Calculated properties

Within rev-vdW-DF2//r2SCAN+rVV10, acetic acid adsorbed on hydroxylated monoclinic HfO2(001), with 7.6 bridging OH per nm² (molecularly adsorbed at 0.95 per nm²) (remark: not checked against measurements; at best metastable, as a reacted form is lower in r2SCAN+rVV10) is found to have a ΔE_ads (negative means binding) of -1.20 eV. CF2 adsorbate on the (101) surface of α-cristobalite SiO2 with a single silanol coverage of 4.9 per nm² (molecularly adsorbed at 0.61 per nm²) was studied in HSE06-D3//r2SCAN+rVV10 (remark: the same calculation in r2SCAN+rVV10 missed its lab check; at best metastable, as a reacted form is lower in r2SCAN+rVV10), where its ΔE_ads (negative means binding) equals -0.37 eV. HBr on the fully Si–H terminated Si(111) surface (molecularly adsorbed at 0.87 per nm²) was studied in RPA@PBEsol//r2SCAN+rVV10 (remark: not checked against measurements), where its ΔE_ads (negative means binding) equals -0.08 eV. Within r2SCAN+rVV10//rev-vdW-DF2, H2 adsorbed on Ru(0001) precovered with 2.5 chd per nm² (1.59 nm² cell, chd: 1,3-cyclohexadiene) (remark: the same calculation in rev-vdW-DF2 missed its lab check on clean surfaces; an adsorbed state may be short-lived) is found to have a binding energy to the surface (negative if bound) of -0.41 eV. Cl2 adsorbed on the hydroxylated α-Al2O3 (0001) surface (15.3 bridging OH nm⁻²) (molecularly adsorbed at 0.73 per nm²) was studied in RPBE-D3//r2SCAN+rVV10 (remark: not checked against measurements), where its ΔE_ads (negative means binding) equals -0.60 eV. Within rev-vdW-DF2, H2O on an otherwise clean Mo(110) surface (molecularly adsorbed at 0.89 per nm²) (remark: the same calculation in r2SCAN+rVV10 missed its lab check; at best metastable, as a reacted form is lower in r2SCAN+rVV10) is found to have a ΔE_ads (negative means binding) of -0.68 eV.